First-principles data

r²SCAN predicts that Ba3GeO [Pnma, #62] ([001], [100] shear strain component = +1.2%) has an elastic strain energy of 0.321 meV/atom and a tangential stress of 0.272 GPa.

LDA gives NaLiH2S2 [Pm] (remark: doubtful: it includes the strain energy of another functional's geometry) a formation energy of -0.8 eV per atom.

PET-OMat-S (machine-learned potential) predicts that ordered Sc0.25Al0.75N [R3m, #160] (at the lattice parameters of GaAl3N4) has a bulk modulus of 215 GPa.

PET-OMAD-S (machine-learned potential) gives ordered Pd2Al1.5Ga1.5 [P2/c, #13] a volume of 16 Å³ per atom.

PBEsol gives Ge3Si2C [Cm, #8] (+2% biaxial strain parallel to (001), zero out-of-plane strain) an electronic DOS in a window of about ±0.2 eV centered on the Fermi energy of 0.090 states/eV per atom, an elastic strain energy of 9.769 meV/atom and a direction-averaged in-plane stress σip (positive for tension) of 4.457 GPa.

In the lab, unstrained Cu3AsSe4 (I-42m) shows a density of 5.61 g/cm³. In the lab, unstrained Cu3AsSe4 (tetragonal, sphalerite-like, I-42m) shows a = 5.57, c = 10.957 Å. r²SCAN predicts that famatinite-type Cu3AsSe4 (+1.5% (110) biaxial strain) has a cell length a of 5.573 Å, a c of 11.22 Å, a density of 5.543 g/cc, an average nearest-neighbor distance ⟨dNN⟩ of 2.404 Å, a shortest Se–X distance (X in the first shell) of 2.392 Å and a distance from selenium to the furthest atom in its first coordination sphere of 2.481 Å.

PET-OMat-S (machine-learned potential) gives TiMnIrPd [P42/mmc, #131] (remark: without LO-TO splitting) a maximum zone-center phonon frequency (no LO-TO splitting) of 278 cm⁻¹.

HISS predicts that C3H5Br5NNb [Pna21, #33] has a calculated energy gap of 3.0 eV.

PBEsol predicts that Nb2Mo5 [C2/m, #12] has a formation energy of -0.1 eV per atom.

HISS gives Mo5Ni2 [C2/m, #12] (external pressure of 6 GPa) an electronic DOS in a window of about ±0.2 eV centered on the Fermi energy of 0.487 states/eV per atom.

r²SCAN predicts that Ti3Sn2N5 [C2/m, #12] (-3% biaxial strain parallel to (010), zero out-of-plane strain) has an average nearest-neighbor distance ⟨dNN⟩ of 2.017 Å, a shortest Sn–X distance (X in the first shell) of 2.085 Å and a distance from tin to the furthest atom in its first coordination sphere of 2.304 Å.

LDA predicts that A7 P [R-3m] (-2% biaxial strain in the (0001) plane) has an electronic DOS in a window of about ±0.2 eV centered on the Fermi energy of 0.205 states/eV per atom and a mean Fermi speed of 6.953 10⁵ m/s.

PBEsol predicts that NbMoB [Cmcm, #63] has a volume of 13 Å³ per atom.

r²SCAN gives Rb2MnBr4 [Fmmm, #69] (uniaxial strain ∥ [001]: +2%) a cell length a of 7.501 Å, a b lattice parameter of 7.504 Å, a c of 17.33 Å, a density of 3.714 g/cc, an average nearest-neighbor distance ⟨dNN⟩ of 2.914 Å and a shortest Br–X distance (X in the first shell) of 2.653 Å.

PBEsol gives Fe3AlGe2 [P6/mmm, #191] (remark: doubtful) a magnetocrystalline anisotropy energy (MAE, easy axis positive) of 0.083 meV/atom.

r²SCAN gives Sn3CdS4 [Pm-3m, #221] (-2.4% biaxial strain parallel to (001), zero out-of-plane strain) an electronic DOS in a window of about ±0.2 eV centered on the Fermi energy of 0.131 states/eV per atom, an elastic strain energy of 15.53 meV/atom and a direction-averaged in-plane stress σip (positive for tension) of -4.512 GPa.